Calculated properties

LDA run on tetragonal SrBaZr₂O₆ (I-42m, #121) (remark: doubtful: it includes the strain energy of another functional's geometry) finished: enthalpy of formation = -3.68 eV atom⁻¹
PW91 run on GaTe, ultrathin sheet finished: electron effective mass = 0.27 m0
PBE run on tetragonal CuPt (P4/mmm, #123) finished: cell volume per atom = 13.9 A^3/atom
PBEsol run on tetragonal Sc₃Al₂N₅ (I4/mmm, #139) finished: enthalpy of formation = -1.73 eV atom⁻¹
PBE+D3(BJ) run on trigonal Mo₄S₅SeTe₂ (P3m1, #156), pressurized to 2 GPa finished: cell volume per atom = 18.4 A^3/atom
PBEsol run on orthorhombic Ta₂O₅ (Pmm2, #25), +2.4% isotropic strain within the (001) plane finished: cell parameter a = 3.926 Å, length of lattice vector b = 7.486 Å, length of lattice vector c = 6.105 Å, crystallographic density Dx = 8.179 g/cc, average nearest-neighbour interatomic distance = 1.956 Å, distance from oxygen to the closest atom in its first coordination shell = 1.926 Å [lab value: unstrained Ta2O5 (orthorhombic): density = 8.02 g/cm³ (theoretical density)]
GW (G₀W₀@PBE) run on rock-salt PbTe (Fm-3m), +1% uniaxial strain along [001] finished: calculated minimum direct band gap = 1.167 eV [lab value: unstrained PbTe (rocksalt, Fm-3m): smallest direct gap = 0.32 eV (300 K)]
PBE run on LiBiHf2O6 (C2/m), -0.8% biaxial strain in the (001) plane finished: electron effective mass = 1.54 m0